Calculated properties

| Crystal | Symmetry | System | Method | Calculated band gap [eV] |
|---|---|---|---|---|
| ordered In0.25Ga0.25Al0.5N | #82 | superlattice period 1 + 1 | AM05 | 2.12 |